DFT results

According to DFT (r2SCAN), nickel germanide (space group Pnma) (MnP-type structure, axes b < a < c, in shear on (010) along [100], other stresses relaxed) has a deformation energy (18.6% strain in shear) of 141.4 meV atom⁻¹ and a deformation energy (21% strain in shear) of 168.3 meV atom⁻¹.
At the DFT (PBEsol) level, Co (space group P63/mmc) (in tension along [0001], other stresses relaxed) (remark: past the first instability in PBEsol) shows a strain energy at 12.5% tensile strain of 154.2 meV atom⁻¹, a strain energy at 15% tensile strain of 209.1 meV atom⁻¹, a strain energy at 17.5% tensile strain of 267.6 meV atom⁻¹, a strain energy at 20% tensile strain of 328.4 meV atom⁻¹, a strain energy at 22.5% tensile strain of 390.4 meV atom⁻¹ and a strain energy at 25% tensile strain of 452.7 meV atom⁻¹.
At the DFT (r2SCAN) level, an ordered alloy with Te on 1 of 16 Si sites in Si (space group Fd-3m) (neutral Si15Te cell of symmetry R3m, in shear on (111) along [11-2], other stresses relaxed) (remark: the structure may change to another form before the highest stress; the cell distorts with no load, and only one orientation of that was followed; a metastable form, as the cell has a lower one with no load) shows a deformation energy (31.5% strain in shear) of 151.1 meV atom⁻¹, a deformation energy (35% strain in shear) of 184.3 meV atom⁻¹, a deformation energy (38.5% strain in shear) of 219.3 meV atom⁻¹, a deformation energy (42% strain in shear) of 255.4 meV atom⁻¹ and a deformation energy (45.5% strain in shear) of 291.9 meV atom⁻¹.
At the DFT (r2SCAN) level, boron arsenide (space group F-43m) (in uniaxial strain normal to (110), lateral lattice held) shows a strain energy at 18% tensile strain of 309.3 meV atom⁻¹, a strain energy at 21% tensile strain of 393.0 meV atom⁻¹, a strain energy at 24% tensile strain of 479.0 meV atom⁻¹, a strain energy at 27% tensile strain of 565.3 meV atom⁻¹ and a strain energy at 30% tensile strain of 650.0 meV atom⁻¹.
At the r2SCAN+rVV10 level, hafnium disulfide (space group P-3m1) (1T polytype, in tension along [2-1-10], other stresses relaxed) (remark: past the first instability in r2SCAN+rVV10) shows a strain energy at 25.6% tensile strain of 410.3 meV atom⁻¹.
According to DFT (r2SCAN), silicon carbide (space group P6_3mc) (wurtzite structure, in shear on (0001) along [1-100], other stresses relaxed) has a deformation energy (1.4% strain in shear) of 1.0 meV atom⁻¹, a deformation energy (3.5% strain in shear) of 6.5 meV atom⁻¹, a deformation energy (7% strain in shear) of 26.0 meV atom⁻¹, a deformation energy (10.5% strain in shear) of 57.9 meV atom⁻¹, a deformation energy (14% strain in shear) of 101.6 meV atom⁻¹ and a deformation energy (17.5% strain in shear) of 156.1 meV atom⁻¹.
At the DFT (r2SCAN) level, Be (space group P63/mmc) (in tension along [0001], other stresses relaxed) shows a strain energy at 15% tensile strain of 132.0 meV atom⁻¹, a strain energy at 17.5% tensile strain of 161.8 meV atom⁻¹, a strain energy at 20% tensile strain of 191.5 meV atom⁻¹, a strain energy at 22.5% tensile strain of 220.9 meV atom⁻¹ and a strain energy at 25% tensile strain of 249.6 meV atom⁻¹.
According to DFT (r2SCAN), an ordered alloy with Al on 1 of 16 Mo sites in Mo (space group Im-3m) (neutral Mo15Al cell of symmetry Pm-3m, in tension along [100], other stresses relaxed) has a strain energy at 1% tensile strain of 1.7 meV atom⁻¹, a strain energy at 2.5% tensile strain of 10.4 meV atom⁻¹, a strain energy at 5% tensile strain of 39.1 meV atom⁻¹, a strain energy at 7.5% tensile strain of 82.2 meV atom⁻¹, a strain energy at 10% tensile strain of 136.1 meV atom⁻¹ and a strain energy at 12.5% tensile strain of 196.2 meV atom⁻¹.
According to DFT (r2SCAN), MgAl2O4 (space group Fd-3m) (spinel structure, in shear on (111) along [1-10], other stresses relaxed) has a deformation energy (21% strain in shear) of 86.9 meV atom⁻¹ and a deformation energy (24.5% strain in shear) of 112.4 meV atom⁻¹.
At the DFT (r2SCAN) level, lanthana (space group P-3m1) (A-type structure, in tension along [2-1-10], other stresses relaxed) (remark: past the first instability in r2SCAN) shows a strain energy at 7.5% tensile strain of 23.3 meV atom⁻¹, a strain energy at 10% tensile strain of 40.6 meV atom⁻¹, a strain energy at 12.5% tensile strain of 62.1 meV atom⁻¹, a strain energy at 15% tensile strain of 87.5 meV atom⁻¹, a strain energy at 17.5% tensile strain of 116.2 meV atom⁻¹ and a strain energy at 20% tensile strain of 147.8 meV atom⁻¹.
According to DFT (r2SCAN), lithium fluoride (space group Fm-3m) (in tension along [111], other stresses relaxed) has a strain energy at 1% tensile strain of 0.3 meV atom⁻¹, a strain energy at 2.5% tensile strain of 2.3 meV atom⁻¹, a strain energy at 5% tensile strain of 9.2 meV atom⁻¹, a strain energy at 7.5% tensile strain of 20.6 meV atom⁻¹, a strain energy at 10% tensile strain of 36.4 meV atom⁻¹ and a strain energy at 12.5% tensile strain of 55.8 meV atom⁻¹.
According to DFT (r2SCAN), zinc selenide (space group F-43m) (in shear on (111) along [11-2], other stresses relaxed) has a deformation energy (1.4% strain in shear) of 0.3 meV atom⁻¹, a deformation energy (3.5% strain in shear) of 1.9 meV atom⁻¹, a deformation energy (7% strain in shear) of 7.4 meV atom⁻¹, a deformation energy (10.5% strain in shear) of 16.0 meV atom⁻¹, a deformation energy (14% strain in shear) of 27.4 meV atom⁻¹ and a deformation energy (17.5% strain in shear) of 41.1 meV atom⁻¹.
At the DFT (r2SCAN) level, cadmium sulphide (space group F-43m) (in tension along [110], other stresses relaxed) shows a strain energy at 1% tensile strain of 0.4 meV atom⁻¹, a strain energy at 2.5% tensile strain of 2.4 meV atom⁻¹, a strain energy at 5% tensile strain of 9.1 meV atom⁻¹, a strain energy at 7.5% tensile strain of 19.6 meV atom⁻¹, a strain energy at 10% tensile strain of 33.1 meV atom⁻¹ and a strain energy at 12.5% tensile strain of 49.0 meV atom⁻¹.
According to DFT (r2SCAN), an ordered alloy with Sn substituting for 1 of 16 Ge atoms in germanium (space group Fd-3m) (neutral Ge15Sn cell of symmetry F-43m, in shear on (111) along [11-2], other stresses relaxed) has a deformation energy (1.4% strain in shear) of 0.6 meV atom⁻¹, a deformation energy (3.5% strain in shear) of 3.8 meV atom⁻¹, a deformation energy (7% strain in shear) of 14.7 meV atom⁻¹, a deformation energy (10.5% strain in shear) of 31.6 meV atom⁻¹, a deformation energy (14% strain in shear) of 53.3 meV atom⁻¹ and a deformation energy (17.5% strain in shear) of 78.9 meV atom⁻¹.
At the DFT (r2SCAN) level, boron phosphide (space group F-43m) (in shear on (111) along [1-10], other stresses relaxed) shows a deformation energy (1.4% strain in shear) of 1.1 meV atom⁻¹, a deformation energy (3.5% strain in shear) of 7.1 meV atom⁻¹, a deformation energy (7% strain in shear) of 28.1 meV atom⁻¹, a deformation energy (10.5% strain in shear) of 62.6 meV atom⁻¹, a deformation energy (14% strain in shear) of 109.5 meV atom⁻¹ and a deformation energy (17.5% strain in shear) of 166.6 meV atom⁻¹.
According to DFT (r2SCAN), an ordered alloy with S substituting for 1 of 8 P atoms in indium phosphide (space group F-43m) (neutral In8P7S cell of symmetry F-43m, in tension along [111], other stresses relaxed) has a strain energy at 1% tensile strain of 0.6 meV atom⁻¹, a strain energy at 2.5% tensile strain of 3.8 meV atom⁻¹, a strain energy at 5% tensile strain of 15.6 meV atom⁻¹, a strain energy at 7.5% tensile strain of 35.7 meV atom⁻¹, a strain energy at 10% tensile strain of 63.1 meV atom⁻¹ and a strain energy at 12.5% tensile strain of 96.6 meV atom⁻¹.